Simulation summary

We ran LC-ωPBE on trigonal Cs3NaW2O8 in P-3m1, no. 164 and found that its bulk modulus B is 23 GPa.
We ran PET-OMAD-S (machine-learned potential) on hexagonal LiCdP in P6_3mc, no. 186 and found that its bulk modulus B is 57 GPa.
When TiWS3Se in P3m1 is calculated with GFN1-xTB (tight binding) (remark: doubtful: it relaxed to a cell whose proportions differ from the given one's by over 8%), the bulk modulus B is 59 GPa.
When tetragonal AuIn2SbTe2 in I-4m2, no. 119 is calculated with PET-OMAD-S (machine-learned potential), the bulk modulus B is 46 GPa.